At the HISS level, an N dangling bond (backed by two Si) with added F near the interface of nitrided SiO2 on Si0.75Ge0.25(110) strained to Si (0.2 Å into the Si0.75Ge0.25 from interface 2) (remark: one site in one model; the defect moves or rebonds away from this site; the site was built around H, so may be tight; a lower structure may be missing; not checked against measurements) shows a binding energy (positive if bound) relative to a free F atom (charge 0 before and after) of 0.95 eV, a binding energy (positive if bound) relative to a free F atom (Fermi level at the VBM of Si0.75Ge0.25) of 0.54 eV, a binding energy (positive if bound) relative to a free F atom (Fermi level at mid-gap of Si0.75Ge0.25) of 0.95 eV and a binding energy (positive if bound) relative to a free F atom (Fermi level at the CBM of Si0.75Ge0.25) of 0.95 eV. According to HISS, N on O's site with added F near the interface of amorphous SiO2 on amorphous InGaZnO4 (6.5 Å into the amorphous InGaZnO4 from interface 1) (remark: one site in one model; includes a wider rearrangement of the stack; its depth differs with its charge; not checked against measurements) has a binding energy (positive if bound) relative to a free F atom (charge +1 before and after) of 4.23 eV and a binding energy (positive if bound) relative to a free F atom (charge 0 before and after) of 3.27 eV. At the r²SCAN level, V_O–F complex near the a-La₂O₃/a-SiO₂ interface (6.1 Å into the amorphous La2O3 from interface 1) (remark: one site in one model; a nearby site is lower; a lower state of another sort isn't counted; a lower structure may be missing; not checked against measurements) shows a binding energy (positive if bound) relative to a free F atom (Fermi level at the VBM of amorphous La2O3) of 5.90 eV. At the HISS level, Sn_Ga-F complex near the a-HfO₂/a-InGaZnO₄ interface (1.1 Å into the amorphous InGaZnO4 from interface 1) (remark: one site in one model; a lower state of another sort isn't counted; includes a wider rearrangement of the stack; not checked against measurements) shows a binding energy (positive if bound) relative to a free F atom (charge +1 before and after) of 2.58 eV and a binding energy (positive if bound) relative to a free F atom (Fermi level at the CBM of amorphous InGaZnO4) of 4.27 eV. According to HISS, N_O-F complex near the a-HfO₂/a-In₂O₃ interface (5.5 Å into the amorphous In2O3 from interface 1) (remark: one site in one model; includes a wider rearrangement of the stack; an unsure charge correction; not checked against measurements) has a binding energy (positive if bound) relative to a free F atom (charge +4 before and after) of 3.96 eV. According to HISS, an arsenic dangling bond with two Ga neighbours and one Al neighbour plus an added F atom, near an Al₂O₃/GaAs(001) (As-terminated) interface (1.0 Å into the GaAs from interface 2, the lower As-terminated (001) face of GaAs against Al2O3) (remark: one site in one model; the site was built around H, so may be tight; a lower structure may be missing; the passivant doesn't stay bonded at the defect; the defect moves or rebonds away from this site; not checked against measurements) has a binding energy (positive if bound) relative to a free F atom (Fermi level at the CBM of GaAs) of 5.70 eV. At the HISS level, an N dangling bond (backed by two Si) with added F near the interface of Si3N4 on the polar faces of GaN (2.7 Å into the amorphous Si3N4 from interface 1, the Ga face, (0001), of GaN against Si3N4) (remark: one site in one model; the site was built around H, so may be tight; a lower structure may be missing; not checked against measurements) shows a binding energy (positive if bound) relative to a free F atom (Fermi level at the VBM of GaN) of 1.06 eV. At the HISS level, an O vacancy complexed with added fluorine near the interface of an Al₂O₃ film with its Ge(001) substrate (0.4 Å into the amorphous Al2O3 from interface 1, the upper (001) face of Ge against Al2O3) (remark: one site in one model; includes a wider rearrangement of the stack; the carrier is trapped on other atoms nearby; its rebonding leaves an atom further out short of a bond; its depth differs with its charge; not checked against measurements) shows a binding energy (positive if bound) relative to a free F atom (charge -1 before and after) of 5.10 eV. According to HISS, a •N≡Ga3 dangling bond with an added F, near the interface of HfO₂ on GaN(0001) (1.2 Å into the GaN from interface 2, the N face, (000-1), of GaN against HfO2) (remark: one site in one model; the site was built around H, so may be tight; a lower structure may be missing; the passivant also bonds to other atoms; not checked against measurements) has a binding energy (positive if bound) relative to a free F atom (charge 0 before and after) of 2.26 eV and a binding energy (positive if bound) relative to a free F atom (Fermi level at the VBM of GaN) of 2.26 eV. At the HSE06 level, Ge_3≡Ge• with added F near the interface of nitrided GeO₂ on Ge(001) (0.9 Å into the Ge from interface 2) (remark: one site in one model; the site was built around H, so may be tight; a lower structure may be missing; not checked against measurements) shows a binding energy (positive if bound) relative to a free F atom (charge 0 before and after) of 4.31 eV, a binding energy (positive if bound) relative to a free F atom (Fermi level at the VBM of Ge) of 4.31 eV, a binding energy (positive if bound) relative to a free F atom (Fermi level at mid-gap of Ge) of 4.04 eV and a binding energy (positive if bound) relative to a free F atom (Fermi level at the CBM of Ge) of 3.71 eV.